Calculated properties

Within PBEsol, BaCdCuAs2 (I-4m2) is found to have a mean density of states in a window of roughly ±0.2 eV centred on EF of 0.394 states/eV per atom, a Hill shear modulus of 23.39 GPa, an E_VRH of 61.91 GPa, a single-crystal elastic constant C11 of 105.9 GPa, a single-crystal elastic constant C12 of 34.37 GPa and a single-crystal elastic constant C13 of 46.34 GPa. NbTa2AsB2 (No. 38) was studied in HSE12s (remark: doubtful: this method may have relaxed the cell to another structure than the given one), where its mean density of states in a window of roughly ±0.2 eV centred on EF equals 0.402 states/eV per atom.